DFT results

[LAK ΔSCF on r2SCAN geometries] low-density amorphous InGaZnO4 (4.75 g/cm³), In atom (with a share of the trapped electrons; neighbours O at 2.14, 2.14, 2.20 and 2.31 Å; nearest metal Ga at 2.78 Å; 1.9 Å from the defect) at an O vacancy (charge 0; the missing O was bonded to 1 In, 1 Ga and 1 Zn; nearest metals Ga at 1.5 Å, In at 1.9 Å, Zn at 2.2 Å, Ga at 3.3 Å and Ga at 3.4 Å) (remark: not checked against measurements; a learned potential made the glass): XPS chemical shift ΔEb of the In 3d level relative to its mean in the defect-free film = -0.97 eV